DFT results

Y3Mg2Pd2 in #65 / r²SCAN / states at the Fermi level per eV per atom of its element (Y 4d) 0.90 / states at the Fermi level per eV per atom of its element (Pd 4d) 0.10